compound & symmetry & theory & inverse range of the screening [Å⁻¹] \\
\hline
BaGeSi & P3m1, No. 156 & a fit to the RPA's screening (on r2SCAN's bands) & 1.15 \\
AlAsO$_4$ & Cmmm, No. 65 & a fit to the RPA's screening (on r2SCAN's bands) & 1.51 \\
CsBa$_{2}$SiO$_{4}$F & I4/mcm & a fit to the RPA's screening (on r2SCAN's bands) & 1.37 \\
Ni$_3$Zn$_{10}$O$_{16}$ & C2/m, No. 12 & a fit to the RPA's screening (on r2SCAN's bands) & 1.38 \\
Cs2TeSe2 & Cmc21 & a fit to the RPA's screening (on r2SCAN's bands) & 1.12 \\
KSrP & P4/nmm & a fit to the RPA's screening (on r2SCAN's bands) & 1.09 \\
HP-Bi$_2$O$_3$ & P31c, No. 159 & a fit to the RPA's screening (on r2SCAN's bands) & 1.31 \\
TiAlCs$_2$O$_3$N & R3, No. 146 & a fit to the RPA's screening (on r2SCAN's bands) & 1.32 \\
AlScN$_2$ & Pna2$_1$, No. 33 & a fit to the RPA's screening (on r2SCAN's bands) & 1.38 \\
NbTa$_3$CaSrSi$_8$O$_{28}$ & P1, No. 1 & a fit to the RPA's screening (on r2SCAN's bands) & 1.30 \\
KZnAs & P63/mmc & a fit to the RPA's screening (on r2SCAN's bands) & 1.14 \\
Ge3Si & Pmc21 & a fit to the RPA's screening (on r2SCAN's bands) & 1.21 \\